C48H20Cl4 (space group P-1); PET-MAD-S 1.6+D3(BJ) (machine-learned potential) (remark: doubtful: the cell isn't fully relaxed); minimum optical phonon frequency ω_min at the Γ point (imaginary modes negative) 38.54 cm⁻¹
TaU2 (space group P6/mmm); hybrid DFT (HSE06); volume per atom 19 A^3/atom
CHfN3Ti3 (space group P4/mmm); PET-OMat-S (machine-learned potential) (remark: without LO-TO splitting); maximum zone-center phonon frequency (no LO-TO splitting) 701 cm⁻¹
Ru3Co3Ni2 (space group Immm); DFT-PBEsol; formation energy from the elements 0.1 eV atom⁻¹
GaLa3O9Y2 (space group P3m1); BEEF-vdW (remark: doubtful); hole effective mass (harmonic mean over directions) 7.473 m₀
Ga3O14SbSi2Sr3 (space group P321); SevenNet-0 (machine-learned potential) (remark: without LO-TO splitting); maximum zone-center phonon frequency (no LO-TO splitting) 959 cm⁻¹
ordered In0.75Ga0.25Sn (space group Cmmm); DFT (r2SCAN); a-axis length 4.199 Å; lattice constant b 4.813 Å; lattice parameter c 20.57 Å; mass per unit volume 7.104 g/cc; average nearest-neighbour interatomic distance 3.152 Å
AuO2Sc (space group R-3m); hybrid DFT (HSE06); mass per unit volume 8.227 g/cc; average nearest-neighbour interatomic distance 2.058 Å; a-axis length 3.248 Å; lattice parameter c 18.16 Å; average distance from the Au site to its 2 nearest neighbors 2.038 Å
Ba2O8Si3 (space group P21), (001) biaxial strain, ε = -1.5%; DFT (r2SCAN); maximum distance from O to its first-shell neighbors 1.667 Å; strain along the (001) plane normal 1.157 %
MnS4TiV (space group Cm); PET-OMat-S (machine-learned potential) (remark: without LO-TO splitting); maximum zone-center phonon frequency (no LO-TO splitting) 410 cm⁻¹
ordered GeS0.5Se0.5 (space group Pmn21), (010) biaxial strain, ε = -0.8%; r2SCAN+rVV10; maximum distance from S to its first-shell neighbors 2.442 Å
GeS2 (space group I-42d), +3% strain applied along the [001] axis; DFT-PBEsol; calculated band-gap energy 2.3 eV; vs expt.: unstrained GeS2 (phase not stated): band gap 3.4 eV
NbAu2 (space group P6/mmm), -4.5% biaxial strain in the (11-20) plane; WC (remark: doubtful); Fermi velocity averaged over the Fermi surface 5.575 10⁵ m/s
ordered Ga0.8Al0.2P (space group I-4m2), pressure: 6 GPa; DFT-PBEsol; median optical excitation energy 4.665 eV
AlMoTi2 (space group P4/mmm); r2SCAN+SOC; near-Fermi-level density of states (DOS, window half-width ≈ 0.2 eV) 0.616 states/eV per atom; Fermi velocity averaged over the Fermi surface 3.803 10⁵ m/s
AuNi8PdSn2 (space group P3m1); DFT (LDA) (remark: doubtful: it includes the strain energy of another functional's geometry); formation energy from the elements -0.1 eV atom⁻¹